Calculated properties

formula & symmetry & case & theory & remark & result \\
\hline
CH2N adsorbed on Rh(111) & - & - & r2SCAN+rVV10//rev-vdW-DF2 & the same calculation in rev-vdW-DF2 missed its lab check; the slab's lower magnetic state isn't used & formation energy E$_{f}$ with respect to gaseous CH$_{4}$, NH$_{3}$ and H$_{2}$ 1.09 eV \\
dissociative ionization of gaseous VO$_{2}$ into VO + O⁺ + 2 e⁻ by electron impact & - & - & B2GP-PLYP-D3(BJ)//ωB97X-D3(BJ) & not checked against measurements & E$_{th}$ (thermochemical, 0 K) 19.40 eV \\
adsorbed NH$_{2}$NH on Ir(211) & - & - & rev-vdW-DF2 & - & adsorbate net charge from Bader charge analysis -0.15 e; work-function difference between the surface with and without the adsorbate, one adsorbate per 1.09 nm² -1.03 eV; upper end of the adsorbate's harmonic vibrational spectrum 3358 cm^-1 \\
gaseous Ga2(NMe2)4(Me)2 in the saturated vapor over solid Ga2(NMe2)4(Me)2 & - & molecular crystal, space group P21/c, 4 formula units per primitive cell, an ordered model of a disordered crystal & r2SCAN+rVV10//rev-vdW-DF2 & the same calculation in rev-vdW-DF2 missed its lab check on differences between like compounds; melting and decomposition are ignored & gas-phase mole fraction at the 1 Torr saturation temperature 1 \\
Sr adatom on freestanding h-BN monolayer with one B vacancy and 3 O substituents on its rim & - & - & HSE06+rVV10 on r2SCAN+rVV10 geometries & not checked against measurements & penetration barrier through the sheet from the landing site 4.15 eV \\
cubic Y2O3 & Ia-3 & vacancy of O, charge -1, spin 1/2, about C1 symmetry, nucleus: Y with 5 O at 2.23 to 2.33 Å, 3.55 Å from the atom with the most spin & DD-PBE0 on HSE06 geometries & - & atomic spin population (Voronoi partitioning) -0.027 electrons \\
molecule of O$_{2}$ occupying an interstice of an amorphous InGaZnO$_{4}$ network quenched at 3 kelvin per picosecond & - & at a site beside a void where it rests at charge 0 as a triplet O2 molecule, with O bonded to no metal, and O bonded to no metal & DD-PBE0 & a learned potential made the glass; not checked against measurements, and a related check on crystals missed; one site in one model & (0/-2) transition level below the conduction band 0.88 eV; (0/-1) acceptor level below the conduction band 1.00 eV; (-1/-2) double acceptor level below the conduction band 0.75 eV \\
alpha-germanium & - & N$_{Ge}$–V$_{Ge}$, net spin 1 μB at charge 0 and 0 μB at charge -1 & HISS & the spin is unsure & mass-weighted displacement ΔQ between charge states 0 and -1 3.61 amu^½ Å; maximum ionic displacement between the 0 and -1 charge states 0.32 Å \\
boron nitride & F-43m & Zn$_{i}$, charge +2, no free-carrier scattering, 1e20 defects/cm³ & r2SCAN + T-matrix and Boltzmann transport & this method missed its lab check on dopants that give free carriers; the defect's scattering is probably a little low & lattice contribution to the thermal conductivity at 200 K 388 W/m·K; lattice contribution to the thermal conductivity at 400 K 219 W/m·K; lattice contribution to the thermal conductivity at 600 K 191 W/m·K \\
the gas-phase dissociative electron attachment e⁻ + Rh(Me-amd)(C2H4)2 → Rh(C2H4)2⁻ + Me-amd & - & Me-amd: N,N'-dimethylacetamidinato & PBE0-D3(BJ)//ωB97X-D3(BJ) & not checked against measurements & E$_{th}$ (thermochemical, 0 K) 2.14 eV \\
baddeleyite (zirconium oxide) & - & Ag$_{i}$, with the pure elements as reservoirs & r2SCAN with HSE06 band edges & a lower state may be missing; not checked against measurements & formation energy (E$_{F}$ = E$_{g}$/2) 3.88 eV; most stable charge state with the Fermi level at midgap 1 e \\
interstitial oxygen in amorphous Ga$_{2}$O$_{3}$ & - & at a site where it rests at charge 0 as a peroxide ion, with O bonded to Ga at 1.88 Å, Ga at 2.15 Å, and O bonded to Ga at 1.98 Å, Ga at 2.08 Å & HISS & a learned potential made the glass; not checked against measurements, and a related check on crystals missed; a single hole may be bound too weakly; one site in one model & effective electron correlation energy (U) -0.89 eV \\
Si(100)-(2×1) surface with every surface dimer terminated by one F per atom & - & etch step F2(g) → F (on a further Si and a further Si) + F (on the site's own Si), with the surface's Si-Si parted (the first reaction of F2 near the Si-Si back bond of (*Si)2SiF2; once the site has reacted with 1 F2), 1.18 nm² cell & r2SCAN+rVV10 & not checked against measurements & binding energy of the reactant on the surface before reaction (negative if bound) -0.18 eV; product energy with respect to the separated reactants -6.04 eV \\
the reaction Ti(NH)I2* → TiNI2* + H* on N/Ti-terminated TiN(100) & - & - & optB88-vdW//rev-vdW-DF2 & this method puts whole depositions too far uphill & ΔE of reaction with adsorbates at infinite separation 0.65 eV \\
Ge dangling bond (backed by two Si and one Ge) with added H near the interface of SiO2 on relaxed Si0.75Ge0.25(001) & - & 0.9 Å into the Si0.75Ge0.25 from interface 1 & r²SCAN & one site in one model; a lower structure may be missing; the same calculation in HSE06 missed its lab check & binding energy (positive if bound) relative to interstitial H 8.6 Å into the Si0.75Ge0.25 (Fermi level at the VBM of Si0.75Ge0.25) 2.16 eV; binding energy (positive if bound) relative to interstitial H 8.6 Å into the Si0.75Ge0.25 (Fermi level at mid-gap of Si0.75Ge0.25) 2.39 eV; binding energy (positive if bound) relative to interstitial H 8.6 Å into the Si0.75Ge0.25 (Fermi level at the CBM of Si0.75Ge0.25) 1.73 eV \\
OH-terminated amorphous TiO$_{2}$ (4.1 OH nm⁻²) & - & acetylacetone (enol) adsorbed, 1.46 nm² cell, gas at 10 Pa & transition-state theory on ωB97M-V//r2SCAN+rVV10 & not checked against measurements; one patch of a glass that a learned potential made & log10 of the equilibrium site occupancy (fraction of sites) by the intact molecule at 250 °C, neglecting reactions -3.2 \\